Simulation summary

Crystal & System & Functional & Remark & Infrared band strength per cell for out-of-plane polarisation [km/mol] \\
\hline
H-passivated Si(100)-2×1 surface made up of H–Si–Si–H dimers & band of the rock of CH3 bonded to N (mixed with the rock of CH3 bonded to C; the higher in wavenumber of 2 such; 2 modes per cell) at the reacting site after the step Si-H* + Hf(NEtMe)4 → Si-Hf(NEtMe)3* + HNEtMe, 1.2 nm² cell & rev-vdW-DF2 & not checked against measurements; the product may have lower forms & 10 \\
(101) surface of α-cristobalite SiO$_2$ with 4.9 Q³ silanols/nm² & band of the Si-O stretch of OH bonded to Si (mixed with the motion of the slab's own bonds; the higher in wavenumber of 2 such; one mode per cell) at the reacting site after the step O-H* + HfCp(NMe2)3 → O-Hf(C5H5)(NMe2)2* + HNMe2, 1.6 nm² cell & r2SCAN+rVV10 & not checked against measurements; the product may have lower forms & 87 \\
β-phase Si$_3$N$_4$ (0001) surface with areal densities of 6.0 NH$_2$/nm² and 6.0 NH/nm² & band of the symmetric Si-H stretch of SiH2 bonded to I and N (one mode per cell) at the reacting site after the step N-H* + SiH2I2 → N-SiH2I* + HI, 1.5 nm² cell & rev-vdW-DF2 & not checked against measurements; the product may have lower forms & 11 \\
otherwise clean Ge(001)-2×1 & band of the Ge-H stretch of GeH bonded to three Ge (one mode per cell) at the reacting site before the step I* + H* → HI(g) (at facing atoms of two dimer rows (Ge-I and Ge-H)), 2.6 nm² cell & rev-vdW-DF2 & not checked against measurements & 14 \\
bare AlN(10-10) & band of the antisymmetric Al-N stretch of N bonded to three Al and Si (mixed with the skeletal bend at Al bonded to four N; one mode per cell) at the reacting site after the step SiMe3(NMe2) → SiMe3* + NMe2*, 0.9 nm² cell & rev-vdW-DF2 & not checked against measurements; the product may have lower forms & 0.1 \\